Computed values

At the r2SCAN meta-GGA level, pyroxene-type BiGaO₃ shows a strain ε at the optimal simple lattice match with Ge(001) of 4.4 %.
According to r2SCAN meta-GGA, Ni₃FeSe₄ (space group P-3m1, No. 164) has a strain ε at the optimal simple lattice match with Ge(001) of 9.2 %.